DFT results

With DFT-r2SCAN, we obtain for Mo3Au5 (space group Cmmm) a formation energy from the elements of 0.34 eV atom⁻¹.
Calculations on ordered MoSe1.5Te0.5 (space group P-1) (P-1 order with 46% unlike pairs) with r2SCAN+D3(BJ) yield a DOS near EF (about ±0.4 eV) of 0.263 states/eV per atom and a configurational energy (Pm ordering taken as zero) of 38.23 meV/atom.
With DFT-PBEsol, we obtain for AlCu3Ni (space group I4mm) a V/N of 11.6 Å³ per atom.
Calculations on AlGaNp (space group P6/mmm) (+1.2% biaxial strain in the (0001) plane) with TM (remark: doubtful) yield a DOS near EF (about ±0.4 eV) of 1.285 states/eV per atom, a spin polarization ratio near the Fermi energy of 16.64 % and a largest local magnetic moment (spin contribution) of 3.808 μ_B.